## Ru(0001) (clean) vs. a-SiO₂ (4.1 OH nm⁻²), initial uptake of (ethylcyclopentadienyl)(pyrrolyl)ruthenium after the inhibitor acetylacetone (enol) (100 Pa; a full layer wherever it stays), precursor partial pressure 10 Pa
transition-state theory on r2SCAN+rVV10 (no better than guessing on published processes) results
remark: this method missed its lab check on sticking probabilities; first steps on ideal surfaces, not a film's selectivity; one patch of a glass that a learned potential made; the limits are for a further step that takes 1 s or no time; the slab has a lower form; this approach missed its lab check on selectivity; uptake on Ru(0001) is rough; uptake on SiO2 is rough
lower limit of the common logarithm of the Ru(0001)-to-SiO₂ uptake-rate ratio at 150 °C: -18.5
lower limit of the common logarithm of the Ru(0001)-to-SiO₂ uptake-rate ratio at 250 °C: -10.2
lower limit of the common logarithm of the Ru(0001)-to-SiO₂ uptake-rate ratio at 350 °C: -9.3
upper limit of the common logarithm of the uptake rate on Ru(0001) divided by that on SiO₂, 150 °C: -9.3
upper limit of the common logarithm of the uptake rate on Ru(0001) divided by that on SiO₂, 250 °C: -8.4
upper limit of the common logarithm of the uptake rate on Ru(0001) divided by that on SiO₂, 350 °C: -7.8